Compound	System	Method	Remark	Result
isolated slab with 8 metal-atom layers built from bulk P21/c HfO<sub>2</sub> in the (011) orientation	NH<sub>3</sub> coverage of 1 per 37 Å² on each side	r²SCAN on r²SCAN+rVV10 geometries	not checked against measurements	surface energy γ (mean of both faces, relative to the crystal and free NH3 at 0 K) 0.97 J m⁻²; E<sub>rel</sub> w.r.t. monoclinic P21/c bulk and NH<sub>3</sub>(g) at 0 K 283.5 meV per cation; mean NH<sub>3</sub> uptake energy per molecule, relative to the adsorbate-free film (negative if downhill) -1.808 eV
gaseous Nb(NtBu)(NEt2)⁻	doublet, anion of: (tert-butylimido)(diethylamido)niobium	ωB97X-D3(BJ)	a ground state's spin is unsure	ZPE correction 7.177 eV
electron-impact fragmentation of IrOF gas into the cation IrO⁺ and the atomic anion F⁻	-	CCSD(T)//ωB97X-D3(BJ)	not checked against measurements; some of this molecule's thresholds have a large triples correction	thermodynamic threshold energy at 0 K 11.44 eV
Si	V<sub>Si</sub>–F<sub>i</sub> complex, charge state +1, Cs symmetry	r²SCAN	the structure may be metastable in r2SCAN	defect bond length d_F-Si from a single-k-point calculation in the 64-site supercell 1.657 Å; total spin magnetic moment 0 μ_B
Ir(Me-amd)(CO)2 adsorbed on Al/Ir-terminated IrAl(110)	Me-amd: N,N'-dimethylacetamidinate	detailed balance with unit sticking on r²SCAN+rVV10//rev-vdW-DF2	the same calculation in rev-vdW-DF2 missed its lab check on binding energies	lg(k<sub>des</sub>/s⁻¹) at T = 200 °C -15.3; lg(k<sub>des</sub>/s⁻¹) at T = 300 °C -9.0; lg(k<sub>des</sub>/s⁻¹) at T = 400 °C -4.6
peroxide center from intrinsic hole trapping (q = +2) in low-density amorphous InGaZnO<sub>4</sub> at 5.24 g/cc	located within a few Å of an O atom contributing to the VBM, whose bonds were originally 1.88 Å to Ga, 1.94 Å to Zn and 2.01 Å to In	HISS	a learned potential made the glass; not checked against measurements, and a related check on crystals missed; one site in one model	(2+/0) CTL below the CBM 2.32 eV; (2+/0) CTL above the VBM 0.97 eV
Ru(0001) (clean surface)	N atom (bonded to H, and to 3 Ru of the surface) of intact adsorbed NH, surface concentration Γ = 0.99 nm⁻²	r²SCAN ΔSCF on r²SCAN+rVV10 geometries	-	N 1s core-electron binding energy (CEBE) from E<sub>F</sub> on a scale anchored to one measured line 397.62 eV
gas-phase ion-pair dissociation e⁻ + RuOF₂ → RuF₂⁺ + O⁻ + e⁻	-	ωB97M-V//ωB97X-D3(BJ)	not checked against measurements; unsure, as CCSD(T) disagrees	thermodynamic threshold energy at 0 K 12.81 eV
a-SiO<sub>2</sub> (4.1 OH/nm²)	reaction [C4H9O3P]H* + MoO2Cl2 → [C4H9O3P]MoO2Cl* + HCl at a full inhibitor layer of butylphosphonic acid (bound by BuPO3H2 + OH* → PC4H10O3* + H2O; 3.4 per nm²), supercell area of 1.45 nm²	rev-vdW-DF2//r²SCAN+rVV10	not checked against measurements; one patch of a glass that a learned potential made; the slab has a lower form	ΔE‡ relative to the separated reactants -0.17 eV; activation energy E<sub>a</sub> referenced to the adsorbed state 0.49 eV
an isolated pair of neutral S and Ir atoms	lowest electronic state found, spin-unrestricted	scalar-relativistic CCSD(T)	unlike r2SCAN's	net number of unpaired electrons at 1.8 Å 1
Si-C hydrolysis step in acidic wet etching of low-k OSG (modeled by the Si(OH)F<sub>2</sub>-CH<sub>3</sub> cluster) with aqueous H<sub>3</sub>O⁺	with 3 extra explicit water molecules and 1 M etchant, via an associative route	LC-ωPBE-D3(BJ)/SMD//B3LYP-D4	this method missed its lab check; in ωB97M-V/SMD it lies below a neighboring minimum, so is no barrier from that side; probably too high, as the hydronium must stay beside the bond	Gibbs energy of activation for TS1 measured from the separated reactants (Si-O formation and H transfer, 25 °C) 68.8 kJ/mol
the aqueous oxidation of the Si-C bond of SiF3-CH3 (a cluster model of a low-k organosilicate) by H2O2	3 further explicit waters, etchant at 1 mol/L, multistep oxidation	PBE0-D3(BJ)/SMD//B3LYP-D4	this method missed its lab check	Gibbs free energy barrier at 25 °C (largest rise from the reactants or any preceding minimum) 122.5 kJ/mol; decadic logarithm of the Eyring–Polanyi rate per bond in s⁻¹ at 25 °C with etchant at 1 mol dm⁻³ -8.7